When wurtzite-structure ZnO containing 4.17 at.% lithium and 4.17 at.% aluminum relative to total cations (0 GPa, Zn44Li2Al2O48 quasirandom supercell, single configuration) is calculated with r2SCAN+rVV10, the mean bond length of Li is 1.961 Å.